Computed values

Task: estimate the optB88-vdW//rev-vdW-DF2 result for Ti(N(CH3)2)2N adsorbed on N/Ti-terminated TiN(100) (remark: the same calculation in rev-vdW-DF2 missed its lab check).
Answer: formation energy w.r.t. Ti(s) + CH4(g) + NH3(g) + H2(g) 0.21 eV

Task: estimate the PBEsol ΔSCF on r2SCAN+rVV10 geometries result for a C atom (in C4H15HfN2O3Si; bonded to 3 H and N; C-N 1.45 Å) of the adsorbed product of the step Hf-O-H* + SiH(NMe2)3 → Hf-O-SiH(NMe2)2* + HNMe2 (earlier: HfCl4 binds at O-H and loses Cl as HCl, then H2O replaces the grafted group's Cl with OH, releasing HCl (three times)) on (101)-oriented α-cristobalite SiO2 with a single-silanol surface concentration of 4.9 × 10¹⁴ cm⁻² (coverage 0.61 per nm²) (remark: not checked against measurements; the product may have lower forms).
Answer: C 1s binding energy shift with respect to C bound to 3 H and one N in gaseous tris(dimethylamino)silane -0.15 eV

Q: What does RPBE give for Cu at the Σ5 (310)[001] symmetric tilt grain boundary in fcc Rh (1.09 solute atoms per nm²) (remark: the same calculation in r2SCAN missed its lab check)?
A: The most negative segregation energy among the sites, from the most stable site in bulk Rh (negative = attractive) is -0.15 eV.

Q: What does HSE06 on r2SCAN geometries give for an O atom (bonded to 1 In and 2 Ga; 3.01 Å from the defect) at an O vacancy (charge 0; the missing O was bonded to 3 In and 1 Ga; nearest metals In at 1.5 Å, In at 2.1 Å, Ga at 2.5 Å, In at 2.8 Å and Ga at 3.5 Å) in InGaZnO4 with an amorphous structure (remark: such values missed their lab check; a learned potential made the glass)?
A: The C_Q(¹⁷O) is 5.37 MHz.

Q: What does r2SCAN ΔSCF on r2SCAN+rVV10 geometries give for a surface Co atom (bonded to H and 9 Co, and to P of the adsorbate; 0.1 Å above the adsorbate-free surface's top heavy atom; one of 2 alike) beside reacted PH3 (split into PH2 (on Co) and H (on Co)) on bare Co(0001) surface (coverage 1.19 per nm²) (remark: its lab check passed, but had no case like this; other products may be lower; about the mean of a spin-split line)?
A: The Co 2p3/2 BE shift from the substrate signal is -0.03 eV, the initial-state contribution to the Co 2p3/2 core-level shift relative to the substrate peak is -0.15 eV and the Co 2p3/2 core-level shift from the substrate line (final-state part only) is 0.12 eV.

Q: What does HSE06 (partly with r2SCAN force constants) + T-matrix and Boltzmann transport give for a tungsten dopant on a gallium site in β-Ga2O3 (octahedral Ga site, charge +3, no free-carrier scattering, 1e20 defects/cm³) (remark: the same calculation in r2SCAN missed its lab check on dopants that give free carriers; the defect's scattering is probably a little low; the change in the bonds probably reaches beyond the atoms calculated; the longest shear waves are probably too slow)?
A: The mean defect scattering rate of 1 THz phonons is 58 ns⁻¹.

Task: estimate the HSE06 (partly with r2SCAN force constants) + T-matrix and Boltzmann transport result for a magnesium dopant on an aluminum site in α-Al2O3 (R-3c, #167) (charge -1, no free-carrier scattering, 1e20 defects/cm³, averaged over directions) (remark: the same calculation in r2SCAN missed its lab check on dopants that give free carriers).
Answer: phonon thermal conductivity at room temperature with the defect's mass mismatch but unchanged force constants 37.3 W/m·K

Task: estimate the DD-r2SCAN result for a lead dopant on a silicon site in β-Si3N4 (in its lowest form at each charge) (remark: not checked against measurements).
Answer: lowest eigenvalue of the elastic dipole tensor in charge state 0 (positive for lattice expansion) 21.2 eV, P2 (q = 0), elastic dipole tensor eigenvalue with P1 ≤ P2 ≤ P3 (positive for expansion) 25.4 eV and elastic dipole tensor, max. principal value (q = 0, > 0 for expansion) 26.1 eV

Q: What does LAK on r2SCAN geometries give for an In atom (with a share of the trapped electrons; neighbours O at 2.08, 2.13 and 2.13 Å; nearest metal In at 2.71 Å; 3.49 Å from the defect) at interstitial H (charge -1; as a hydroxyl; nearest metals Zn at 2.2 Å, In at 2.6 Å, Zn at 2.9 Å, In at 3.1 Å and In at 3.1 Å) in amorphous In-Zn oxide (In:Zn = 2:1) (remark: such values missed their lab check, which had only other elements; a learned potential made the glass; the structure isn't a minimum in HSE06; it may ionize in a larger cell; metals trap two of the electrons, and in HSE06 such forms are almost never as stable as charge +1; includes a lasting rearrangement of the glass)?
A: The ¹¹⁵In C_Q is 135 MHz and the electric-field-gradient (EFG) asymmetry η is 0.80.

Q: What does PBEsol (partly with r2SCAN force constants) + T-matrix and Boltzmann transport give for a lanthanum dopant on a silicon site in zincblende SiC (charge -1, no free-carrier scattering, 1e20 defects/cm³) (remark: the same calculation in r2SCAN missed its lab check on dopants that give free carriers; the defect's scattering is probably a little low; may not be converged in the phonon mesh; from a small supercell, whose images affect the defect strongly)?
A: The lattice thermal conductivity at room temperature with a boundary scattering length of 20 nm is 29.4 W/m·K, the lattice thermal conductivity at room temperature with a boundary scattering length of 100 nm is 63.5 W/m·K and the lattice thermal conductivity at room temperature with a boundary scattering length of 1000 nm is 95.9 W/m·K.

Q: What does HSE06 + Boltzmann transport with a constant mean free path give for GaLa3Br3 (Pm-3m, #221) (r2SCAN structure) (remark: the same calculation in r2SCAN missed its lab check; without dispersion, so weakly bound layers or chains may lie too far apart)?
A: The ordinary Hall effect (OHE) coefficient at 295 K (weak field, negative for electrons) is -8.19 ×10⁻¹⁰ m³/C.

Q: What does optB88-vdW//rev-vdW-DF2 give for SiHCH3* decomposition to CH3* and SiH* over the Si-terminated (210) facet of TiSi (lattice parameters ordered b < c < a) (remark: the same calculation in rev-vdW-DF2 missed its lab check)?
A: The ETS − EIS, with the adsorbed reactant as initial state is 1.24 eV.

Q: What does binary-encounter-Bethe (BEB) theory on Hartree-Fock orbitals with an ωB97M-V threshold give for gaseous NbEtCl4 (name: tetrachloro(ethyl)niobium) (remark: not checked against measurements; Hartree-Fock's electronic state may differ from DFT's)?
A: The maximum total EI cross section is 20.9 Å² and the electron energy at the ionization cross section maximum is 74 eV.

Q: What does harmonic transition-state theory on RPBE//rev-vdW-DF2 give for the reaction TaBr5* + Si* → TaBr4* + SiBr* on Si-terminated TaSi2(10-12) (remark: the barrier may be far too high, as the path may not begin at the reactant's lowest pose)?
A: The log10 of the forward rate constant in s⁻¹ at 200 °C, per site at unit coverages is -1.9, the log10 of the forward rate constant in s⁻¹ at 300 °C, per site at unit coverages is 0.7, the log10 of the forward rate constant in s⁻¹ at 400 °C, per site at unit coverages is 2.5 and the 300 °C reverse rate constant per site at unit coverages, log10(k/s⁻¹) is -7.2.

Q: What does r2SCAN+rVV10 give for Si-substituted wurtzite AlN (cation-site fraction 6.25%) with compensating cation vacancies (cation-site fraction 2.08%) (stress-free, one quasi-random Al44Si3N48 cell, single domain) (remark: not checked against measurements)?
A: The stiffness tensor element c11 is 397 GPa, the stiffness tensor element c12 is 136 GPa, the stiffness tensor element c13 is 104 GPa, the stiffness tensor element c33 is 374 GPa and the stiffness tensor element c44 is 119 GPa.

Task: estimate the ωB97M-V//ωB97X-D3(BJ) result for the gas-phase dissociation InMe(NiPr2) → In(NiPr2) + CH3 (remark: not checked against measurements).
Answer: energy required to break the bond at T = 0 K 0.77 eV

Q: What does r2SCAN+rVV10//rev-vdW-DF2 give for solid Cu2(C11H23N2O)2 (C11H23N2O has SMILES CC(C)N=C([N-]C(C)C)OC(C)(C)C) (molecular crystal, space group Pbca, 4 formula units per primitive cell) (remark: the same calculation in rev-vdW-DF2 missed its lab check on differences between like compounds; melting and decomposition are ignored)?
A: The log10 of the 25 °C saturation vapor pressure in Pa is -9.2, the log10 of the 125 °C saturation vapor pressure in Pa is -1.8, the log10 of the 175 °C saturation vapor pressure in Pa is 0.7, the log10 of the 225 °C saturation vapor pressure in Pa is 2.6 and the T_subl at p_sat = 1 Torr is 485 K.

Task: estimate the DFT-HSE06 result for the nitrogen vacancy in cubic BN (charge 0, spin 1/2, about D2d symmetry, nucleus: B with 4 N at 1.56 Å, 2.48 Å from the atom with the most spin, mean of 4 alike).
Answer: ¹¹B nuclear quadrupole coupling eQV_zz/h 0.01 MHz, Voronoi spin population of the atom 0.006 electrons, s-projected spin magnetization within the atom's PAW sphere 0.001 electrons and atomic p spin population ρp (PAW sphere) 0.002 electrons

Task: estimate the r2SCAN molecular dynamics result for a recoiling Si atom in Si (Fd-3m) (bonded to 4 Si, 144-atom cell at 0 K, kicked about 3° off [210], 38° from pointing at a bonded neighbour, on a line that passes 1.4 Å from the Si atom 3.6 Å ahead, one trajectory after a recoil of 17.2 eV).
Answer: E_kin of the PKA at 4.18 fs 15.77 eV, E_kin of the PKA at 5.26 fs 14.97 eV, E_kin of the PKA at 7.51 fs 12.97 eV, E_kin of the PKA at 11.25 fs 10.05 eV, E_kin of the PKA at 16.88 fs 8.57 eV and E_kin of the PKA at 24.44 fs 7.13 eV

Task: estimate the ωB97M-V/SMD//B3LYP-D4 result for HF + SiBr(SiH3)3 → HBr + SiF(SiH3)3 (in water) (undissociated molecules at 1 mol/L in pure water, no explicit solvent) (remark: checked against only a few measurements; the continuum hydrates HF too weakly).
Answer: ΔrG(25 °C) -4.9 kJ/mol and electronic reaction energy ΔE 3.7 kJ/mol

Task: estimate the r2SCAN with HSE06 band edges result for an oxygen dopant on a fluorine site in CaF2 (Fm-3m, #225) (in the growth that favours it most, with chemical potentials relative to the elements of -1.1 eV for O and -3.7 eV for F) (remark: an unsure finite-size correction; not checked against measurements).
Answer: defect formation energy of the +3 charge state for EF at the valence band edge -0.63 eV

Task: estimate the B2GP-PLYP-D3(BJ)//ωB97X-D3(BJ) result for the ion-pair process e⁻ + Si2HCl5 → [SiCl3]⁻ + [SiHCl2]⁺ + e⁻ (gas phase) (parent molecule: pentachlorodisilane) (remark: not checked against measurements).
Answer: thermochemical reaction threshold ΔE(0 K) 8.18 eV

Q: What does ωB97M-V//ωB97X-D3(BJ) give for the gas-phase dissociative electron attachment e⁻ + ReO2(OMe) → ReO(OMe) + O⁻ (remark: not checked against measurements)?
A: The thermochemical reaction threshold ΔE(0 K) is 5.28 eV.

Task: estimate the ωB97M-V/SMD//B3LYP-D4 result for OH⁻-mediated Si–O bond scission in the SiO2 model cluster Si(OH)F2-OSiH3 in water (3 further explicit waters, etchant at 1 mol/L, associative path) (remark: this method missed its lab check).
Answer: Gibbs free energy of the reactant complex relative to the separated reactants at 25 °C -37.7 kJ/mol, Gibbs energy change at 25 °C on going from the separated reactants to transition state 1 (Si-O formation accompanied by 2 H transfers) 17.6 kJ/mol, free energy of the adduct intermediate relative to the isolated reactants at 25 °C -58.3 kJ/mol, Gibbs energy at 25 °C of the second transition state, where the silicon–oxygen bond breaks, referenced to infinitely separated reactants 3.8 kJ/mol and G_rel of the product complex (25 °C, reference: infinitely separated reactants) -49.1 kJ/mol

Task: estimate the LAK on r2SCAN geometries result for a Ga atom (neighbours O at 1.81, 1.82 and 1.86 Å; H at 1.58 Å; nearest metal Ga at 2.88 Å; 1.58 Å from the defect) at an O vacancy holding one H (charge -1; as H on metal; the missing O was bonded to 3 In and 1 Ga; nearest metals In at 2.0 Å, Ga at 2.1 Å, In at 2.2 Å, In at 2.4 Å and Ga at 3.2 Å) in amorphous ternary oxide containing indium and gallium in a mole ratio of 1 to 1 (remark: such values missed their lab check; a learned potential made the glass; it may ionize in a larger cell; metals trap two of the electrons, and in HSE06 such forms are almost never as stable as charge +1).
Answer: ⁷¹Ga quadrupole coupling constant (C_Q) -8.8 MHz and electric-field-gradient (EFG) asymmetry η 0.41

Task: estimate the r2SCAN ΔSCF on r2SCAN+rVV10 geometries result for an Al atom (in C4H10Al; bonded to 2 C, and to 2 Ni of the surface) of reacted AlEt3 (split into C4H10Al (on Ni) and C2H5 (on Si)) on bare NiSi(010), in the setting Pnma, whose b is the shortest axis (coverage 0.89 per nm²) (remark: its lab check passed, but had no case like this; the thin slab distorts; the surface is metastable, as it has a lower form; its calibration, in a metal, may not carry over; other products may be lower).
Answer: Al 2p3/2 binding energy (referenced to the Fermi level, calibrated to one measured line) 72.80 eV

Q: What does transition-state theory on HSE06-D3(BJ)//r2SCAN+rVV10 give for the reaction Si(nPr)(OMe)3 → Si(nPr)(OMe)2* + OMe* (Si(nPr)(OMe)3 = trimethoxy(propyl)silane) on amorphous TiO2 with 4.1 OH/nm² (1.46 nm² cell, gas at 10 Pa) (remark: r2SCAN+rVV10 missed its lab check on sticking probabilities; one patch of a glass that a learned potential made)?
A: The log10 of the rate constant from the adsorbed state in s⁻¹ at 250 °C is 7.3.

Task: estimate the self-consistent HSE06 on r2SCAN+rVV10 geometries result for (0001)-oriented wurtzite-type Al0.67Sc0.33N between B-terminated TiB2(0001) electrodes at zero bias (8 cation planes thick, ordered alloy with zigzag chains of the rarer cation, AlB2-type TiB2 strained to fit the film, abrupt single-domain model) (remark: the same calculation in HSE06 missed its lab check; the electrode is strained by up to 6.8%; an electrode reconstructed; a hybrid is unreliable in the metal).
Answer: n-type SBH (polarization away from the interface) 1.65 eV, Schottky barrier for electrons ΦBn (P toward the contact) 3.28 eV, p-type SBH (polarization away from the interface) 2.77 eV and hole SBH at the interface on the head side of the polarization vector 1.14 eV

Task: estimate the DFT-PBEsol result for Ge (Fd-3m, #227) (under a constant hydrostatic pressure of 8 GPa, in shear on (111) along [11-2], other stresses relaxed, stress and strain counted from the hydrostatic state) (remark: not checked against measurements).
Answer: ideal shear strength (first maximum of the true stress) 4.13 GPa and engineering shear strain at peak shear stress 21 %

Task: estimate the ωB97M-V//ωB97X-D3(BJ) result for anion fragmentation (IrF2(OH)⁻ → IrF2 + OH⁻, gas phase) (remark: not checked against measurements).
Answer: dissociation energy D_0 3.38 eV

Q: What does scalar-relativistic CCSD(T) give for the isolated neutral Al–Ru diatomic system (lowest electronic state found, classical scattering by the repulsive part of the potential, by centre-of-mass energy) (remark: not checked against measurements; a point of its curve is missing; less sure, as one determinant describes the pair poorly)?
A: The momentum-transfer cross section at 300 eV is 2.18 Å², the momentum-transfer cross section at 1000 eV is 1.07 Å² and the momentum-transfer cross section at 3000 eV is 0.514 Å².

Task: estimate the r2SCAN+rVV10 result for the antipolar Pbca polymorph of HfO2 co-substituted with gadolinium (6.25% of metal sites) and silicon (3.12% of metal sites) and compensated by oxygen vacancies (1.56% of oxygen sites) (stress-free, one quasi-random Hf29Gd2SiO63 cell) (remark: not checked against measurements).
Answer: relative energy with respect to the ferroelectric Pca2_1 phase -11.4 meV per formula unit